DFT results

| compound | functional | remark | result |
|---|---|---|---|
| a-Zr0.8Al0.2O1.9 | r2SCAN+rVV10 | a learned potential made the glass | volumetric mass density 5.179 g/cc; Young's modulus 148 GPa; average cation CN 6.14; average bond length 2.086 Å; energy of formation -3.58 eV per atom |
| a-Al0.79Si0.13Lu0.08O1.56 | r2SCAN+rVV10 | a learned potential made the glass | volumetric mass density 3.694 g/cc; Young's modulus 140 GPa; average cation CN 4.62; average bond length 1.836 Å; energy of formation -3.23 eV per atom |
| a-Ga0.28Ge0.31Se0.41 | r2SCAN+rVV10 | a learned potential made the glass | volumetric mass density 4.975 g/cc; Young's modulus 51.5 GPa; CN_avg 3.47; average bond length 2.474 Å; energy of formation -0.286 eV per atom |
| a-Nb0.56Ta0.29La0.15O2.35 | r2SCAN+rVV10 | a learned potential made the glass | volumetric mass density 5.558 g/cc; Young's modulus 71.7 GPa; average cation CN 5.88; average bond length 2.070 Å; energy of formation -3.04 eV per atom |
| amorphous silicon boron oxynitride (B/(Si+B) = 0.22, N/(N+O) = 0.54) | r2SCAN+rVV10 | a learned potential made the glass | volumetric mass density 2.518 g/cc; Young's modulus 136 GPa; average cation CN 3.75; average bond length 1.650 Å; energy of formation -1.75 eV per atom |
| a-Sb0.22S0.78 | r2SCAN+rVV10 | a learned potential made the glass | volumetric mass density 3.182 g/cc; Young's modulus 14.7 GPa; average bond length 2.338 Å; energy of formation -0.0471 eV per atom |
| amorphous Si75Zr25 oxynitride with 62% N | r2SCAN+rVV10 | a learned potential made the glass | volumetric mass density 3.619 g/cc; Young's modulus 169 GPa; average cation CN 4.45; average bond length 1.851 Å; energy of formation -1.89 eV per atom |
| a-Ge0.3As0.34Te0.36 | r2SCAN+rVV10 | a learned potential made the glass | volumetric mass density 5.232 g/cc; Young's modulus 27.6 GPa; CN_avg 2.96; average bond length 2.579 Å; energy of formation 0.0761 eV per atom |
| amorphous Zr43Al37Hf20 oxide | r2SCAN+rVV10 | a learned potential made the glass | volumetric mass density 5.701 g/cc; Young's modulus 155 GPa; average cation CN 5.82; average bond length 2.031 Å; energy of formation -3.53 eV per atom |
| a-Ge0.31Si0.2Te0.162Se0.328 | a learned potential | - | volumetric mass density 4.201 g/cc; atomic density 33.88 atoms/nm³; ⟨CN⟩ 3.03 |
| a-Zr0.49Hf0.27La0.24O1.88 | r2SCAN+rVV10 | a learned potential made the glass | volumetric mass density 6.792 g/cc; Young's modulus 122 GPa; average cation CN 6.70; average bond length 2.230 Å; energy of formation -3.73 eV per atom |
| amorphous In75Si25 oxide | r2SCAN+rVV10 | a learned potential made the glass | volumetric mass density 5.796 g/cc; Young's modulus 104 GPa; average cation CN 5.28; average bond length 2.059 Å; energy of formation -2.11 eV per atom |
| a-Hf0.68Ti0.32O2 | r2SCAN+rVV10 | a learned potential made the glass | volumetric mass density 7.771 g/cc; Young's modulus 140 GPa; average cation CN 6.18; average bond length 2.061 Å; energy of formation -3.59 eV per atom |
| a-Ga0.63Zn0.37O1.32 | r2SCAN+rVV10 | a learned potential made the glass | volumetric mass density 5.272 g/cc; Young's modulus 102 GPa; average cation CN 4.33; average bond length 1.913 Å; energy of formation -1.86 eV per atom |
| a-Ge0.09Sb0.3Se0.61 | r2SCAN+rVV10 | a learned potential made the glass | volumetric mass density 4.975 g/cc; Young's modulus 19.2 GPa; CN_avg 2.56; average bond length 2.568 Å; energy of formation -0.200 eV per atom |
| Co0.7Al0.18Zr0.12 metallic glass | DFT (r2SCAN) | a learned potential made the glass | volumetric mass density 7.399 g/cc; CN_avg 12.4; average bond length 2.622 Å; energy of formation -0.103 eV per atom |